| formula | space group | theory | remark | ΔH$_{f}$ [eV/atom] |
|---|---|---|---|---|
| tetragonal tristrontium silicate | P4/ncc, #130 | BLYP | doubtful: it includes the strain energy of another functional's geometry | -3.2 |